Computed values

Crystal & Symmetry & Theory & Lowest optical phonon frequency at Γ (imaginary shown as negative) [cm⁻¹] \\
\hline
Y$_2$CuIn & Fm$\bar{3}$m & HISS & 63.67 \\